Calculated properties

Calculations on In3Se4 [P-3m1] with r2SCAN+rVV10 yield a modulus of elasticity in shear of 26 GPa and a tensile modulus of 66 GPa.
With r2SCAN+U, we obtain for WCrO₄ [P2₁/c, #14] a ρ of 7.77 g/cm^3 and an energy above the convex hull of competing phases of -30 meV atom⁻¹.
Calculations on HgZn3Te4 [Pm] with the study of doping limits (r2SCAN+rVV10, against HSE06's band edges) yield a p-type doping limit above the VBM of -0.65 eV and a depth of the n-type pinning level below the bottom of the conduction band of 0.47 eV.
Calculations on Mn₂Ca₃O₅ [R-3m, #166] with HSE06 yield a maximum atomic magnetic moment μ_max of 4.33 μ_B, a saturation magnetisation μ_0M_s of 0.00 T and a lowest energy among non-FM spin configurations, referenced to FM of -14 meV per magnetic atom.
With r2SCAN, we obtain for Zr₃ScC₃N [P4/mmm, #123] a mean atomic volume of 13 Å³/atom.
With r2SCAN, we obtain for a (104) slab of Al₂Ga₂Cu₃ [P4/mmm, #123] a γ_surf of 0.9 J/m^2.
Calculations on Li₂GeSe₃ [Cmc2₁, #36] with r2SCAN yield a mean atomic volume of 24 Å³/atom.
With r2SCAN+rVV10, we obtain for GaZr₆Sc₃Ge₇Te [Pmmn, #59] a modulus of elasticity in shear of 60 GPa and a tensile modulus of 150 GPa.
Calculations on Cs3YI6 [P21/c] with PBE0 yield a magnetic moment of 0.0 Bohr magnetons per atom.
With r2SCAN, we obtain for GaCdON [Pca2₁, #29] an electronic dielectric permittivity εel (r2SCAN meta-GGA) of 5.70.
With a search for hops corrected in HSE06 (with a learned potential, which alone relaxed some or all structures), we obtain for CrGaSiO₅ [Pnma, #62] (ion: H, by: interstitial, directions: 1) an Em (H_i, lowest-barrier path, HSE06) of 0.18 eV.
With r2SCAN+U, we obtain for CrTiO3 [P-1] a mean atomic volume of 10 Å³/atom.
Calculations on CaHgSe2 [Pnnm] with the study of doping limits (r2SCAN, against HSE06's band edges) yield a p-type doping limit above the VBM of 0.13 eV, a depth of the n-type pinning level below the bottom of the conduction band of 0.62 eV and a lesser of the p-type doping limit above EV and the n-type doping limit below EC of 0.13 eV.
With HSE06, as a correction to r2SCAN, we obtain for a (310) slab of Gd₂O₆S [C2/c, #15] (against: SiC) an ionization potential from the HSE06 hybrid functional of 7.88 eV and an E_vac − EC (HSE06) of 0.94 eV.
With HSE06, we obtain for ordered Ge₀.₅Si₀.₅Se₂ [P-42m, #111] a calculated smallest valence-to-conduction band separation at the same k-point of 0.82 eV.
Calculations on OsRa₂O₆ [Pnnm, #58] with r2SCAN yield a mean atomic volume of 15 Å³/atom.
With r2SCAN, we obtain for CaSi₄O₉ [P-1, #2] a ρ of 2.61 g/cm^3, an energy above the convex hull of competing phases of 52 meV atom⁻¹ and a cohesion energy of 6.37 eV/atom.
With r2SCAN, we obtain for the (001) surface of Ta2Ir8Si [P4/mmm] a vacuum work function of 5.1 eV.
With r2SCAN+rVV10, we obtain for Ru₄PoTe₇ [R3, #146] a ρ of 9.32 g/cm^3, an energy above the convex hull of competing phases of 8 meV atom⁻¹ and a cohesion energy of 4.23 eV/atom.
Calculations on Mn7W(PO4)12 [P1] with r2SCAN (remark: the magnetic order is undecided) yield a magnetic moment of 0.3 Bohr magnetons per atom.
With r2SCAN, we obtain for a (110) slab of Rh₂FeMn [Fm-3m, #225] a vacuum work function of 4.5 eV.
Calculations on HfWMoC2N2H2 [P3m1] with r2SCAN+rVV10 yield a magnetic moment of 0.0 Bohr magnetons per atom.
With r2SCAN+rVV10, we obtain for LiGaO2 [Pmc21] a magnetic moment of 0.0 Bohr magnetons per atom.
With r2SCAN+rVV10, we obtain for Al₅Lu₂GdO₁₂ [I4₁22, #98] (remark: the magnetic order is undecided) a magnetic moment of 0.0 Bohr magnetons per atom.
With r2SCAN, we obtain for ZnSc₂S [Cmcm, #63] an elongation of the Wulff polyhedron of 1.01, a flatness of the Wulff construction of 1.36, a dominant facet family's share of the equilibrium crystal shape (ECS) area of 51 %, an area-weighted mean surface energy from the Wulff construction of 0.89 J/m^2, an E_form (5 nm NP) of -1.098 eV/atom and a sphericity Ψ of the equilibrium particle shape of 0.84.
Calculations on InBi₄Te₇ [P-3m1, #164] with r2SCAN+rVV10 yield an enthalpy of formation of -0.3 eV/atom.
Calculations on AlHf₃Si₂ [Cmcm, #63] with r2SCAN yield a magnetic moment of 0.0 Bohr magnetons per atom.
Calculations on GaKTe₂ [I4/mcm, #140] with HSE06 yield a calculated bandgap of 1.4 eV.
Calculations on Nb₃Ag₂O₇F₃ [Cc, #9] with HSE06 yield a calculated smallest valence-to-conduction band separation at the same k-point of 3.20 eV and a calculated band gap including spin-orbit coupling of 3.04 eV.
With r2SCAN, we obtain for Ti₃CrO₈ [Pmmm, #47] a mean atomic volume of 10 Å³/atom.
Calculations on InPtY [P-62m, #189] with r2SCAN yield a ρ of 10.18 g/cm^3, an energy above the convex hull of competing phases of -72 meV atom⁻¹, a cohesion energy of 5.19 eV/atom and an electronic density of states at the Fermi level N(EF) of 0.81 per eV per atom.
With r2SCAN+rVV10, we obtain for MoHg₁₁Te₄S₈ [P1, #1] an enthalpy of formation of -0.1 eV/atom.